Computed values

| Compound | Symmetry | Case | Method | Remark | N_p↑ − N_p↓ in the atom's PAW sphere [electrons] |
|---|---|---|---|---|---|
| o-HfO2 | Pca2_1 | Lu-for-Hf substitution, charge 0, spin 1/2, about C1 symmetry, nucleus: O with 2 Hf at 2.03 to 2.14 Å and 1 Lu at 2.43 Å, 2.34 Å from the atom with the most spin | HSE06 hybrid DFT | a lower, rearranged state exists; the defect's images may have set the spin's place; the electron may be partly the host's own | 0.360 |